Calculated properties

crystal & space group & functional & result \\
\hline
W$_3$B$_2$ & P4/mbm, no. 127 & the Boltzmann equation for a metal (on r2SCAN's electron-phonon coupling, with PBEsol's spin-orbit correction) & electron MFP at 300 K (r²SCAN, incl. SOC correction if any) 4.6 nm; phonon-limited electrical resistivity at 300 K (r2SCAN, including any spin-orbit correction) 25.48 μΩ·cm; 300 K resistivity of 8-nm-wide square nanowires from r2SCAN, corrected for spin-orbit interaction where applicable 35.5 μΩ·cm; Drude scattering time τ at 300 K 5.97 fs; ρ$_{max}$/ρ$_{min}$ over directions (r2SCAN, SOC-corrected where applicable) 1.38; electrical resistivity due to phonon scattering at 300 K in the direction of highest conductivity (r²SCAN plus any spin-orbit coupling correction) 23.16 μΩ·cm \\
LaHfRh & P4/nmm & the Boltzmann equation for a metal (on r2SCAN's electron-phonon coupling, with PBEsol's spin-orbit correction) & electron MFP at 300 K (r²SCAN, incl. SOC correction if any) 3.1 nm; phonon contribution to the electrical resistivity at 300 K 40.25 μΩ·cm; 300 K resistivity of 8-nm-wide square nanowires from r2SCAN, corrected for spin-orbit interaction where applicable 37.1 μΩ·cm; Drude relaxation time at 300 K (r2SCAN, with any spin-orbit correction) 6.6 fs; ρ$_{max}$/ρ$_{min}$ over directions (r2SCAN, SOC-corrected where applicable) 1.75; electrical resistivity due to phonon scattering at 300 K in the direction of highest conductivity (r²SCAN plus any spin-orbit coupling correction) 28.74 μΩ·cm \\
γ-MoC & P-6m2 & phonons alone in r2SCAN, at 300 K & electron MFP at 300 K (r²SCAN, incl. SOC correction if any) 22.5 nm; phonon-limited electrical resistivity at 300 K (r2SCAN, including any spin-orbit correction) 8.43 μΩ·cm \\
Al$_2$Zr$_5$C$_3$ & R-3m, no. 166 & phonons alone in r2SCAN, at 300 K & electron MFP at 300 K (r²SCAN, incl. SOC correction if any) 7.9 nm; phonon-limited electrical resistivity at 300 K (r2SCAN, including any spin-orbit correction) 29.87 μΩ·cm \\
CaRuSi2 & P21/m & phonons alone in r2SCAN, at 300 K & electron MFP at 300 K (r²SCAN, incl. SOC correction if any) 7.5 nm; phonon-limited electrical resistivity at 300 K (r2SCAN, including any spin-orbit correction) 27.02 μΩ·cm \\
Sc$_3$Sb$_2$Se & Immm, no. 71 & the Boltzmann equation for a metal (on r2SCAN's electron-phonon coupling, with PBEsol's spin-orbit correction) & electron MFP at 300 K (r²SCAN, incl. SOC correction if any) 8.9 nm; phonon-limited electrical resistivity at 300 K (r2SCAN, including any spin-orbit correction) 24.61 μΩ·cm; 300 K resistivity of 8-nm-wide square nanowires from r2SCAN, corrected for spin-orbit interaction where applicable 38.9 μΩ·cm; Drude scattering time τ at 300 K 14.5 fs; ρ$_{max}$/ρ$_{min}$ over directions (r2SCAN, SOC-corrected where applicable) 1.08; electrical resistivity due to phonon scattering at 300 K in the direction of highest conductivity (r²SCAN plus any spin-orbit coupling correction) 23.60 μΩ·cm \\
Ta$_5$As$_4$ & I4/m, no. 87 & the Boltzmann equation for a metal (on r2SCAN's electron-phonon coupling, with PBEsol's spin-orbit correction) & electron MFP at 300 K (r²SCAN, incl. SOC correction if any) 5.6 nm; phonon contribution to the electrical resistivity at 300 K 64.67 μΩ·cm; 300 K resistivity of 8-nm-wide square nanowires from r2SCAN, corrected for spin-orbit interaction where applicable 55.8 μΩ·cm; Drude relaxation time at 300 K (r2SCAN, with any spin-orbit correction) 14.1 fs; ρ$_{max}$/ρ$_{min}$ over directions (r2SCAN, SOC-corrected where applicable) 2.76; electrical resistivity due to phonon scattering at 300 K in the direction of highest conductivity (r²SCAN plus any spin-orbit coupling correction) 37.19 μΩ·cm \\
RhB & P63/mmc & phonons alone in r2SCAN, at 300 K & electron MFP at 300 K (r²SCAN, incl. SOC correction if any) 26.2 nm; phonon-limited electrical resistivity at 300 K (r2SCAN, including any spin-orbit correction) 7.43 μΩ·cm \\
V6Mo5Rh & Immm & phonons alone in r2SCAN, at 300 K & electron MFP at 300 K (r²SCAN, incl. SOC correction if any) 9.8 nm; phonon-limited electrical resistivity at 300 K (r2SCAN, including any spin-orbit correction) 10.70 μΩ·cm \\
Al$_4$Sc$_{10}$O$_3$ & I4/mmm, no. 139 & phonons alone in r2SCAN, at 300 K & electron MFP at 300 K (r²SCAN, incl. SOC correction if any) 3.7 nm; phonon contribution to the electrical resistivity at 300 K 81.10 μΩ·cm \\
InRh$_3$Y$_2$ & P-3m1, no. 164 & phonons alone in r2SCAN, at 300 K & electron MFP at 300 K (r²SCAN, incl. SOC correction if any) 16.1 nm; phonon contribution to the electrical resistivity at 300 K 18.72 μΩ·cm \\
α-Ta2C & P-3m1 & the Boltzmann equation for a metal (on r2SCAN's electron-phonon coupling, with PBEsol's spin-orbit correction) & electron MFP at 300 K (r²SCAN, incl. SOC correction if any) 14.0 nm; phonon-limited electrical resistivity at 300 K (r2SCAN, including any spin-orbit correction) 26.74 μΩ·cm; 300 K resistivity of 8-nm-wide square nanowires from r2SCAN, corrected for spin-orbit interaction where applicable 55.1 μΩ·cm; Drude relaxation time at 300 K (r2SCAN, with any spin-orbit correction) 24.6 fs; ρ$_{max}$/ρ$_{min}$ over directions (r2SCAN, SOC-corrected where applicable) 1.38; electrical resistivity due to phonon scattering at 300 K in the direction of highest conductivity (r²SCAN plus any spin-orbit coupling correction) 21.85 μΩ·cm \\
MgPd2Pt5 & I4/mmm & the Boltzmann equation for a metal (on r2SCAN's electron-phonon coupling, with PBEsol's spin-orbit correction) & electron MFP at 300 K (r²SCAN, incl. SOC correction if any) 5.7 nm; phonon-limited electrical resistivity at 300 K (r2SCAN, including any spin-orbit correction) 23.02 μΩ·cm; 300 K resistivity of 8-nm-wide square nanowires from r2SCAN, corrected for spin-orbit interaction where applicable 31.4 μΩ·cm; Drude scattering time τ at 300 K 12.9 fs; ρ$_{max}$/ρ$_{min}$ over directions (r2SCAN, SOC-corrected where applicable) 1.85; electrical resistivity due to phonon scattering at 300 K in the direction of highest conductivity (r²SCAN plus any spin-orbit coupling correction) 19.50 μΩ·cm \\
Sc$_6$Sb$_5$Se & C2/m, no. 12 & the Boltzmann equation for a metal (on r2SCAN's electron-phonon coupling, with PBEsol's spin-orbit correction) & electron MFP at 300 K (r²SCAN, incl. SOC correction if any) 15.6 nm; phonon-limited electrical resistivity at 300 K (r2SCAN, including any spin-orbit correction) 20.97 μΩ·cm; 300 K resistivity of 8-nm-wide square nanowires from r2SCAN, corrected for spin-orbit interaction where applicable 62.1 μΩ·cm; Drude relaxation time at 300 K (r2SCAN, with any spin-orbit correction) 24.9 fs; ratio of the resistivity along the least conductive direction to that along the most conductive 1.06; phonon contribution to the resistivity at T = 300 K along the best-conducting axis 20.36 μΩ·cm \\
Mo2CdC & P63/mmc & phonons alone in r2SCAN, at 300 K & electron MFP at 300 K (r²SCAN, incl. SOC correction if any) 3.0 nm; phonon contribution to the electrical resistivity at 300 K 42.57 μΩ·cm \\
LaIrGeSi2 & I4mm & the Boltzmann equation for a metal (on r2SCAN's electron-phonon coupling, with PBEsol's spin-orbit correction) & electron MFP at 300 K (r²SCAN, incl. SOC correction if any) 8.5 nm; phonon contribution to the electrical resistivity at 300 K 29.72 μΩ·cm; 300 K resistivity of 8-nm-wide square nanowires from r2SCAN, corrected for spin-orbit interaction where applicable 45.5 μΩ·cm; Drude relaxation time at 300 K (r2SCAN, with any spin-orbit correction) 13.3 fs; ρ$_{max}$/ρ$_{min}$ over directions (r2SCAN, SOC-corrected where applicable) 1.20; electrical resistivity due to phonon scattering at 300 K in the direction of highest conductivity (r²SCAN plus any spin-orbit coupling correction) 26.48 μΩ·cm \\
PdPt$_2$Si & Cmcm, no. 63 & the Boltzmann equation for a metal (on r2SCAN's electron-phonon coupling, with PBEsol's spin-orbit correction) & electron MFP at 300 K (r²SCAN, incl. SOC correction if any) 6.9 nm; phonon contribution to the electrical resistivity at 300 K 19.55 μΩ·cm; 300 K resistivity of 8-nm-wide square nanowires from r2SCAN, corrected for spin-orbit interaction where applicable 29.9 μΩ·cm; Drude relaxation time at 300 K (r2SCAN, with any spin-orbit correction) 11.0 fs; ρ$_{max}$/ρ$_{min}$ over directions (r2SCAN, SOC-corrected where applicable) 1.23; electrical resistivity due to phonon scattering at 300 K in the direction of highest conductivity (r²SCAN plus any spin-orbit coupling correction) 17.16 μΩ·cm \\
Ti4SiC2 & Cmcm & phonons alone in r2SCAN, at 300 K & electron MFP at 300 K (r²SCAN, incl. SOC correction if any) 5.7 nm; phonon contribution to the electrical resistivity at 300 K 30.49 μΩ·cm \\
Ti$_3$SiN$_2$ & P6$_3$/mmc, no. 194 & phonons alone in r2SCAN, at 300 K & electron MFP at 300 K (r²SCAN, incl. SOC correction if any) 3.5 nm; phonon-limited electrical resistivity at 300 K (r2SCAN, including any spin-orbit correction) 52.71 μΩ·cm \\
Al$_2$Pd$_5$Y & I4/mmm, no. 139 & phonons alone in r2SCAN, at 300 K & electron MFP at 300 K (r²SCAN, incl. SOC correction if any) 26.7 nm; phonon-limited electrical resistivity at 300 K (r2SCAN, including any spin-orbit correction) 9.23 μΩ·cm \\
Ti$_4$GeN$_2$ & Cmcm, no. 63 & phonons alone in r2SCAN, at 300 K & electron MFP at 300 K (r²SCAN, incl. SOC correction if any) 4.5 nm; phonon-limited electrical resistivity at 300 K (r2SCAN, including any spin-orbit correction) 43.23 μΩ·cm \\
HgLa$_3$O$_2$ & Immm, no. 71 & the Boltzmann equation for a metal (on r2SCAN's electron-phonon coupling, with PBEsol's spin-orbit correction) & electron MFP at 300 K (r²SCAN, incl. SOC correction if any) 3.5 nm; phonon-limited electrical resistivity at 300 K (r2SCAN, including any spin-orbit correction) 62.31 μΩ·cm; 300 K resistivity of 8-nm-wide square nanowires from r2SCAN, corrected for spin-orbit interaction where applicable 74.0 μΩ·cm; Drude relaxation time at 300 K (r2SCAN, with any spin-orbit correction) 7.8 fs; ρ$_{max}$/ρ$_{min}$ over directions (r2SCAN, SOC-corrected where applicable) 1.24; electrical resistivity due to phonon scattering at 300 K in the direction of highest conductivity (r²SCAN plus any spin-orbit coupling correction) 55.78 μΩ·cm \\
Ti$_2$AsTe$_2$ & R-3m, no. 166 & the Boltzmann equation for a metal (on r2SCAN's electron-phonon coupling, with PBEsol's spin-orbit correction) & electron MFP at 300 K (r²SCAN, incl. SOC correction if any) 4.3 nm; phonon-limited electrical resistivity at 300 K (r2SCAN, including any spin-orbit correction) 59.01 μΩ·cm; 300 K resistivity of 8-nm-wide square nanowires from r2SCAN, corrected for spin-orbit interaction where applicable 59.3 μΩ·cm; Drude relaxation time at 300 K (r2SCAN, with any spin-orbit correction) 9.5 fs; ratio of the resistivity along the least conductive direction to that along the most conductive 5.98; phonon contribution to the resistivity at T = 300 K along the best-conducting axis 42.63 μΩ·cm \\
rock-salt ScSe & Fm-3m & phonons alone in r2SCAN, at 300 K & electron MFP at 300 K (r²SCAN, incl. SOC correction if any) 1.8 nm; phonon-limited electrical resistivity at 300 K (r2SCAN, including any spin-orbit correction) 55.80 μΩ·cm \\